[rVV10] rhombohedral VN2S6 (R3), +0.75% (0001) biaxial strain (remark: without LO-TO splitting): highest phonon wavenumber at q = 0 (without LO–TO splitting) = 696 cm⁻¹
[PBEsol] B19 TiPd (Pmma) (remark: without LO-TO splitting): highest phonon wavenumber at q = 0 (without LO–TO splitting) = 247 cm⁻¹
[PET-OMat-S (machine-learned potential)] trigonal AuCu2Sn (P3m1) (remark: without LO-TO splitting): highest phonon wavenumber at q = 0 (without LO–TO splitting) = 211 cm⁻¹
[PBEsol] monoclinic In2AlGaP3As (Cm), +0.5% (010) biaxial strain (remark: without LO-TO splitting): highest phonon wavenumber at q = 0 (without LO–TO splitting) = 395 cm⁻¹